Compound & Space group & System & Theory & Remark & Density of electronic states g(E) within roughly 0.4 eV on either side of the Fermi level [states/eV per atom] \\
\hline
NiAs-type titanium monosulphide & - & point defect Pt_Ti, 1 out of 18 & GGA-PBEsol & - & 0.606 \\
W2RuCuAl4 & Pmm2 & - & AM05 & - & 0.539 \\
Y3GaO & Pm-3m & neutral Ga-on-Y antisite, 40-atom cell & HSE & - & 0.493 \\
Ba2Zn3TlSn4 & P-4m2 & - & HSE & doubtful & 0.209 \\